## an O vacancy with added H near the interface of orthorhombic Hf0.5Zr0.5O2(100) on amorphous Al2O3, 0.7 Å into the amorphous Al2O3 from interface 1
TASK results
remark: one site in one model; shallow levels aren't counted; the passivant doesn't stay bonded at the defect; its depth differs with its charge
stable charge with the Fermi level at the VBM of orthorhombic Hf0.5Zr0.5O2: 3 e
stable charge with the Fermi level at the CBM of orthorhombic Hf0.5Zr0.5O2: 1 e

## Si_Hf substitutional defect near the interface of Hf0.5Zr0.5O2(100) in its orthorhombic phase on amorphous SiO2, a-SiO2 side, 0.1 Å from interface 1, site with 6 O nearest neighbors
TASK results
remark: one site in one model; shallow levels aren't counted; includes a wider rearrangement of the stack
stable charge with the Fermi level at the VBM of orthorhombic Hf0.5Zr0.5O2: 0.00 e
stable charge with the Fermi level at the CBM of orthorhombic Hf0.5Zr0.5O2: -2 e